The recoil ejection of SiF from the surface of clean Si(100)-p(2×2) buckled-dimer surface after addition of 3.4 F atoms per nm² (surface-normal impulse toward the vacuum on all of SiF, linked to the slab by 3 Si–Si bonds, its Si located 1.52 Å below the uppermost atom, 1.18 nm² cell at 0 K) was studied in r2SCAN+rVV10 on r2SCAN geometries (remark: the same calculation in r2SCAN missed its lab check on differences between elements' cohesive energies), where its unrelaxed removal energy of neutral SiF (all atoms fixed) equals 6.40 eV.